Computed values

Crystal & Symmetry & Case & Theory & Vacuum work function [eV] \\
\hline
orthorhombic Ru$_3$NbTa$_2$(311) slab & Pmma, No. 51 & - & r2SCAN & 4.49 \\
hexagonal GaNb$_4$C$_3$(10-12) slab & P6$_3$/mmc, No. 194 & - & r2SCAN & 3.50 \\
monoclinic V$_8$N(111) slab & C2/m, No. 12 & - & r2SCAN & 3.96 \\
ZrFeP & Pnma & (210) surface & r2SCAN+rVV10 & 3.90 \\